At the DFT (r2SCAN) level, UPb in I41/amd shows a calculated band gap with spin-orbit coupling of 0.00 eV.

According to DFT (r2SCAN), tetragonal La₂Ir₄CuAs₃ in No. 115 has a volume of 18.3 Å³ per atom.

At the DFT (r2SCAN) level, orthorhombic La₂Rh₂Zn in No. 71 shows a wavelength (dip in reflectance) of 470 nm and a reflectance (dip in reflectance) of 46 %.

According to r2SCAN+rVV10, triclinic C₁₈H₂₄N₂O₁₀S₂ in No. 2 has a mean Bader basin volume (C) of 9.3 Å³, a mean Bader basin volume (H) of 4.6 Å³, a mean Bader basin volume (O) of 17.3 Å³, a mean Bader basin volume (N) of 12.7 Å³ and a mean Bader basin volume (S) of 4.9 Å³.